| Compound | System | Functional | Remark | Formation energy of the +2 charge state from the as-built neutral site [eV] |
|---|---|---|---|---|
| regular Ge-Si bond adjacent to the SiO₂/Ge(001) interface | 0.2 Å into the amorphous SiO2 from interface 2, at a site bonded to 2 Ge + 1 O + 1 Si, Fermi level at the VBM of Ge | HSE | one site in one model; includes a wider rearrangement of the stack; the defect moves or rebonds away from this site; not converged with the cell's size; not checked against measurements | 0.33 |